When Ga2Si2Se7 [#12] is calculated with PBEsol, the compression modulus is 43 GPa.
We ran vdW-DF-cx on Li2NiIn [#216] and found that its compression modulus is 62 GPa.
When Al3NiPt [#156] is calculated with PET-OMat-S (machine-learned potential), the compression modulus is 140 GPa.
When Ga4SbP3 [P63mc] is calculated with PET-OMat-S (machine-learned potential), the compression modulus is 64 GPa.
We ran vdW-DF on CoAgSn2 [P-3m1] and found that its compression modulus is 65 GPa.
When Sr10N4SeS3 [#1] is calculated with PBEsol, the compression modulus is 51 GPa.
When Mo2Zr2S5Te3 [#156] (using the Mo2W2S5Te3 cell parameters) is calculated with r2SCAN+rVV10, the compression modulus is 69 GPa.
When Ta8Nb2CrMo [#139] is calculated with SevenNet-0 (machine-learned potential), the compression modulus is 206 GPa.